SiSe2 (silicon diselenide) (P-3m1) | PBE+D3(BJ) | structural energy difference relative to the Ibam form: 22.85 meV/atom
tetragonal silicon disulfide | PBE+D3(BJ) | structural energy difference relative to the Ibam form: -5.45 meV/atom